First-principles data

MoAlSb (I4mm), (100) surface, 8.6 Å film
functional: LDA
density of states within about 0.2 eV of the Fermi level: 0.817 states/eV per atom

Sc-Ru-Ni compound Sc<sub>3</sub>Ru<sub>2</sub>Ni (P4/mmm, no. 123), (110) surface, 9.0 Å thin film
functional: HSE06
density of states within about 0.2 eV of the Fermi level: 0.501 states/eV per atom

tantalum hemicarbide (P-31m, no. 162), (10-10) surface, 7.8 Å thin film
functional: HSE06
density of states within about 0.2 eV of the Fermi level: 0.380 states/eV per atom

Sc<sub>2</sub>GeTe (P6<sub>3</sub>/mmc, no. 194)
functional: r2SCAN+rVV10
density of states within about 0.2 eV of the Fermi level: 0.161 states/eV per atom

SrCuGe (strontium copper germanide) (P2<sub>1</sub>3, no. 198), (001) surface, 6.5 Å thin film
functional: PBEsol
density of states within about 0.2 eV of the Fermi level: 0.451 states/eV per atom

Hf-Pd-Zn compound HfPd<sub>4</sub>Zn<sub>5</sub> (P4/mmm, no. 123), (110) surface, 8.7 Å thin film
functional: r²SCAN
density of states within about 0.2 eV of the Fermi level: 0.485 states/eV per atom

Pd-Ag-Cu compound Pd<sub>3</sub>AgCu<sub>2</sub> (P-3m1, no. 164)
functional: r2SCAN+SOC
density of states within about 0.2 eV of the Fermi level: 0.451 states/eV per atom

Sr-Zn-Al compound SrZn<sub>2</sub>Al<sub>5</sub> (Immm, no. 71)
functional: vdW-DF
density of states within about 0.2 eV of the Fermi level: 0.256 states/eV per atom